Calculations on the ZrTiN2 (0001) surface (R-3m, #166) (a half-occupied layer of Ti termination above N) with r2SCAN yield an E_surf of 3.0 J m-2.

With r2SCAN+U, we obtain for the BaPr2NiO5 (100) surface (Immm, #71) (BaPr2NiO5 termination above BaPr2NiO5) an E_surf of 1.3 J m-2.

With r2SCAN+rVV10, we obtain for the cerium diantimonide (110) surface (Cmce, #64) (CeSb2 termination above CeSb2) an E_surf of 0.9 J m-2.

With r2SCAN+rVV10, we obtain for the BaSm2S4 (001) surface (Pnma, #62) (S termination above S and Ba) an E_surf of 0.8 J m-2.

Calculations on the (001) surface of Ca3MgSi2O8 (P21/c) (ending in O (out of CaO2) over CaO (out of CaO2), Si, SiO2, Ca, CaO3, O, Mg, Mg, O, CaO3, Ca, SiO2, Si, CaO2, CaO2 and Si) with r2SCAN yield an E_surf of 1.2 J m-2.

With r2SCAN, we obtain for the alpha-zirconium (10-10) surface (Zr termination above Zr) an E_surf of 1.8 J m-2. When Zr (α (hcp), P63/mmc) is measured, the mean surface energy is 1.9 J/m².

Calculations on the Fe3Ga2 (01-15) surface (R-3m, #166) (Fe3Ga2 termination above Fe3Ga2) with r2SCAN yield an E_surf of 1.4 J m-2.

With r2SCAN, we obtain for the KYO2 (10-11) surface (R-3m, #166) (a half-occupied layer of K termination above O) an E_surf of 1.0 J m-2.

With r2SCAN, we obtain for the InGaN2 (101) surface (I-42d, #122) (a half-occupied layer of N termination above In) an E_surf of 2.3 J m-2.

Calculations on the Zr2Co3Ir (01-12) surface (R-3m, #166) (a half-occupied layer of Co termination above Zr) with r2SCAN yield an E_surf of 2.3 J m-2.

Calculations on the vanadyl trifluoride (001) surface (P2_1/c, #14) (F termination above F) with r2SCAN+rVV10 yield an E_surf of 0.3 J m-2.

With r2SCAN+rVV10, we obtain for the wurtzite mercuric selenide (21-30) surface (P6_3mc, #186) (HgSe termination above HgSe) an E_surf of 0.3 J m-2.